First-principles data

crystal  space group  functional  remark  result
Sn2SeS  Pmc21  r2SCAN+rVV10 and r2SCAN  signs depend on the cell's orientation  piezoelectric stress coefficient e15 -0.07 C m⁻²; piezoelectric stress coefficient e24 0.06 C m⁻²; piezoelectric stress coefficient e31 0.06 C m⁻²; piezoelectric stress coefficient e32 0.12 C m⁻²; piezoelectric stress coefficient e33 -0.68 C m⁻²
TeSe2  C2  r2SCAN+rVV10 and r2SCAN  signs depend on the cell's orientation  piezoelectric stress coefficient e34 -0.22 C m⁻²; piezoelectric stress coefficient e36 0.19 C m⁻²
silver cobalt rhodium fluoride AgCoRhF6  P312  r2SCAN+U and HSE06  signs depend on the cell's orientation  piezoelectric stress coefficient e14 0.04 C m⁻²; piezoelectric stress coefficient e22 0.06 C m⁻²
Ag2GeMgSe4  I-4  r2SCAN+rVV10 and r2SCAN  signs depend on the cell's orientation  piezoelectric stress coefficient e14 0.43 C m⁻²; piezoelectric stress coefficient e15 -0.06 C m⁻²; piezoelectric stress coefficient e31 -0.03 C m⁻²; piezoelectric stress coefficient e36 0.12 C m⁻²
titanium vanadium oxide TiV7O12  P1  r2SCAN+U and HSE06  signs depend on the cell's orientation  piezoelectric stress coefficient e21 -0.53 C m⁻²; piezoelectric stress coefficient e22 -0.64 C m⁻²; piezoelectric stress coefficient e23 -0.05 C m⁻²; piezoelectric stress coefficient e24 -0.05 C m⁻²; piezoelectric stress coefficient e25 1.06 C m⁻²; piezoelectric stress coefficient e26 0.59 C m⁻²
zinc-blende MgSe  F-43m  r2SCAN+rVV10 and r2SCAN  signs depend on the cell's orientation  piezoelectric stress coefficient e14 0.24 C m⁻²
MgGa2Te2Se2  P1  r2SCAN+rVV10 and r2SCAN  signs depend on the cell's orientation  piezoelectric stress coefficient e21 -0.02 C m⁻²; piezoelectric stress coefficient e22 0.04 C m⁻²; piezoelectric stress coefficient e23 0.00 C m⁻²; piezoelectric stress coefficient e24 -0.01 C m⁻²; piezoelectric stress coefficient e25 -0.09 C m⁻²; piezoelectric stress coefficient e26 0.02 C m⁻²
barium tantalum vanadium oxide BaTaV2O8  P1  r2SCAN+U and HSE06  signs depend on the cell's orientation  piezoelectric stress coefficient e11 1.12 C m⁻²; piezoelectric stress coefficient e12 -0.77 C m⁻²; piezoelectric stress coefficient e13 0.12 C m⁻²; piezoelectric stress coefficient e14 0.12 C m⁻²; piezoelectric stress coefficient e15 1.44 C m⁻²; piezoelectric stress coefficient e16 -1.47 C m⁻²
intermetallic Ti2Ni2InBi  I-42d  r2SCAN  signs depend on the cell's orientation  piezoelectric stress coefficient e14 0.88 C m⁻²; piezoelectric stress coefficient e36 0.88 C m⁻²
CuV5O12  C2  PBEsol+U  signs depend on the cell's orientation  piezoelectric stress coefficient e14 -0.03 C m⁻²; piezoelectric stress coefficient e16 0.13 C m⁻²; piezoelectric stress coefficient e21 0.32 C m⁻²; piezoelectric stress coefficient e22 -0.07 C m⁻²; piezoelectric stress coefficient e23 0.14 C m⁻²; piezoelectric stress coefficient e25 -0.04 C m⁻²
strontium hafnium vanadium oxide Sr3HfV2O9  C2  r2SCAN+U and HSE06  signs depend on the cell's orientation  piezoelectric stress coefficient e14 1.36 C m⁻²; piezoelectric stress coefficient e16 0.88 C m⁻²; piezoelectric stress coefficient e21 0.84 C m⁻²; piezoelectric stress coefficient e22 1.55 C m⁻²; piezoelectric stress coefficient e23 0.88 C m⁻²; piezoelectric stress coefficient e25 0.73 C m⁻²
rubidium lithium vanadium oxide Rb2LiVO4  Cmc2_1  r2SCAN  signs depend on the cell's orientation  piezoelectric stress coefficient e15 -0.02 C m⁻²; piezoelectric stress coefficient e24 0.00 C m⁻²; piezoelectric stress coefficient e31 0.00 C m⁻²; piezoelectric stress coefficient e32 -0.01 C m⁻²; piezoelectric stress coefficient e33 0.12 C m⁻²
CdP2  Pna21  r2SCAN  signs depend on the cell's orientation  piezoelectric stress coefficient e15 -0.01 C m⁻²; piezoelectric stress coefficient e24 0.05 C m⁻²; piezoelectric stress coefficient e31 -0.09 C m⁻²; piezoelectric stress coefficient e32 -0.04 C m⁻²; piezoelectric stress coefficient e33 -0.01 C m⁻²
Na2Al2Si3O10·2H2O  Fdd2  r2SCAN  signs depend on the cell's orientation  piezoelectric stress coefficient e15 0.26 C m⁻²; piezoelectric stress coefficient e24 -0.13 C m⁻²; piezoelectric stress coefficient e31 0.19 C m⁻²; piezoelectric stress coefficient e32 -0.15 C m⁻²; piezoelectric stress coefficient e33 -0.03 C m⁻²
ordered Mg0.5Cd0.5S  P3m1  r2SCAN  signs depend on the cell's orientation  piezoelectric stress coefficient e15 0.19 C m⁻²; piezoelectric stress coefficient e22 -0.05 C m⁻²; piezoelectric stress coefficient e31 0.24 C m⁻²; piezoelectric stress coefficient e33 -0.49 C m⁻²
Al5C3N  P6_3mc  r2SCAN  signs depend on the cell's orientation  piezoelectric stress coefficient e15 0.01 C m⁻²; piezoelectric stress coefficient e31 0.07 C m⁻²; piezoelectric stress coefficient e33 -0.49 C m⁻²